Computed values

With r2SCAN+D3(BJ), we obtain for a sheet of ZnSbI (space group Cmcm) (1 layer) a cleavage energy of 0.2 J m-2.